Computed values

formula & space group & functional & net spin moment [μB/atom] \\
\hline
Ba$_{2}$MnFeO$_{6}$ & P4/mmm & GGA-PBEsol & 0.68 \\
RhCoCuNi & Cm & GGA-PBE & 0.82 \\